Simulation summary

Compound	Symmetry	Functional	Enthalpy of mixing ΔH_mix from the F4̄3m end members GaSb and AlSb [meV/atom]
AlGaSb2	P-4m2	PBE	3.158